Calculated properties

CaPdAlSi2 (I-4m2, no. 119), (100) face, 6.1 Å film by LDA (remark: doubtful: it includes the strain energy of another functional's geometry) → surface formation energy 1.36 J/m²
Lu2Cu2In (P4/mbm, no. 127), (100) face, 10.9 Å film by r2SCAN → surface formation energy 1.50 J/m²
Y3IrPd2Al3 (P31m, no. 157), substitutional Au impurity at the Pd site, 1 in 6 by r²SCAN+SOC (remark: doubtful: the average over energy may be far from the value at the Fermi level itself, and can even change the other way) → electronic DOS in a window of about ±0.4 eV centered on the Fermi energy 0.638 states/eV per atom
Zr7C2N5 (P-1, no. 2), substitutional O impurity at the N site (site 1 of 3), 1 in 10 by r2SCAN → electronic DOS in a window of about ±0.4 eV centered on the Fermi energy 0.289 states/eV per atom
Pd3NiCu2 (P4/mmm, no. 123) by PET-OMat-S (machine-learned potential) → shear modulus (VRH average) 36.41 GPa, Hill-averaged Young's modulus 101.4 GPa, C11 163.4 GPa, C12 157.6 GPa, C13 153.3 GPa, C33 169.3 GPa
MnRuSe2 (P-4m2, no. 115) by LDA → electronic DOS in a window of about ±0.2 eV centered on the Fermi energy 0.561 states/eV per atom, mean carrier speed at the Fermi energy 3.253 10⁵ m/s, near-EF spin polarization -6.07 %, largest local spin magnetic moment μ_spin 2.682 μ_B
UAu2Al2 (Cmme, no. 67), (110) face, 4.3 Å film by LDA (remark: not the ground state; doubtful: the result may have an error that comes from the set-up or the analysis) → largest local spin magnetic moment μ_spin 2.292 μ_B
α-MgAgSb by MACE-MPA-0 (machine-learned potential) → ΔHf -0.23 eV per atom